Calculated properties

Ti₄InBi (space group Cmmm) by r2SCAN meta-GGA → permittivity at 633 nm (ε1) 2.5, permittivity at 633 nm (ε2) 22
Mg₂Pd₅P (space group Pbam) by r2SCAN meta-GGA → permittivity at 633 nm (ε1) -4.7, permittivity at 633 nm (ε2) 22
La₂Rh₃SnGe₄ (space group P4̄m2) by r2SCAN meta-GGA → permittivity at 633 nm (ε1) 2.2, permittivity at 633 nm (ε2) 17
Ti₂Ir₅Si (space group Pbam) by r2SCAN meta-GGA → permittivity at 633 nm (ε1) 24, permittivity at 633 nm (ε2) 28
Zn₂Al₇ (space group P3̄1m) by r2SCAN meta-GGA → permittivity at 633 nm (ε1) -45, permittivity at 633 nm (ε2) 33
TaNbVMo (space group Imm2) by r2SCAN meta-GGA → permittivity at 633 nm (ε1) -1.9, permittivity at 633 nm (ε2) 25
La₆RuIr (space group R3̄) by r2SCAN meta-GGA → permittivity at 633 nm (ε1) -4.3, permittivity at 633 nm (ε2) 18
Sr3Pd2In9 (space group Immm) by r2SCAN meta-GGA → permittivity at 633 nm (ε1) -4.5, permittivity at 633 nm (ε2) 21
Zr₂Rh₅Ge (space group Pbam) by r2SCAN meta-GGA → permittivity at 633 nm (ε1) 15, permittivity at 633 nm (ε2) 29
Ca2PtZn3 (space group P63/mmc) by r2SCAN meta-GGA → permittivity at 633 nm (ε1) -6.0, permittivity at 633 nm (ε2) 17
Y3Pt2Sn3 (space group Cmcm) by r2SCAN meta-GGA → permittivity at 633 nm (ε1) 3.0, permittivity at 633 nm (ε2) 16
La₈In₂Bi (space group C2/m) by r2SCAN meta-GGA → permittivity at 633 nm (ε1) -9.3, permittivity at 633 nm (ε2) 22
EuAg₂Zn₃ (space group P6/mmm) by r2SCAN meta-GGA → permittivity at 633 nm (ε1) -11, permittivity at 633 nm (ε2) 11
YPt₂In₅ (space group Immm) by r2SCAN meta-GGA → permittivity at 633 nm (ε1) -3.1, permittivity at 633 nm (ε2) 31
Hf2N (space group I41/amd) by r2SCAN meta-GGA → permittivity at 633 nm (ε1) -1.9, permittivity at 633 nm (ε2) 19
Y₅Mg (space group P4/mmm) by r2SCAN meta-GGA → permittivity at 633 nm (ε1) -1.2, permittivity at 633 nm (ε2) 15
CaAg2Au4Al (space group R-3m) by r2SCAN meta-GGA → permittivity at 633 nm (ε1) -20, permittivity at 633 nm (ε2) 18
Mg3Ga2Al3 (space group P63/mmc) by r2SCAN meta-GGA → permittivity at 633 nm (ε1) -29, permittivity at 633 nm (ε2) 38
Y₅MgRh₆ (space group Immm) by r2SCAN meta-GGA → permittivity at 633 nm (ε1) -5.2, permittivity at 633 nm (ε2) 11
HfZr₂Ga (space group P4/mmm) by r2SCAN meta-GGA → permittivity at 633 nm (ε1) -3.3, permittivity at 633 nm (ε2) 22
HfCu₄Ag (space group F4̄3m) by r2SCAN meta-GGA → permittivity at 633 nm (ε1) -11, permittivity at 633 nm (ε2) 21
DyCuPb (space group P63mc) by r2SCAN meta-GGA → permittivity at 633 nm (ε1) 11, permittivity at 633 nm (ε2) 36
SrIn5Ga2 (space group Immm) by r2SCAN meta-GGA → permittivity at 633 nm (ε1) -19, permittivity at 633 nm (ε2) 35
Ca2Pd4AuGa3 (space group P-4m2) by r2SCAN meta-GGA → permittivity at 633 nm (ε1) -12, permittivity at 633 nm (ε2) 14